With LDA, we obtain for Ba5Mg (space group P-62m) (remark: doubtful: it includes the strain energy of another functional's geometry) a ΔE (vs. C2/m phase) of 26.70 meV per atom.